1. MnBi₂GeS₆ in R3, neutral S vacancy (2-fold site), 30-atom cell: AM05 (remark: not the ground state; doubtful: the cells may differ in a second way, such as a distortion that only some of them made, so their differences needn't come from the stated change) calculated energy gap between occupied and unoccupied states 0.026 eV
2. Hf₂SnSSe₅ in Cm, substitutional Sb impurity at the Se site (site 3 of 3), 1 in 30: optB88-vdW calculated energy gap between occupied and unoccupied states 0.000 eV
3. HfSnS₂Se₂ in C2/m, substitutional P impurity at the S site (next to 3 Sn), 1 in 8: r²SCAN+D3(BJ) calculated energy gap between occupied and unoccupied states 0.000 eV
4. SiGe3C4 in Cm, Sb substituting for Si, 16.7% Sb: GFN1-xTB (tight binding) calculated energy gap between occupied and unoccupied states 0.000 eV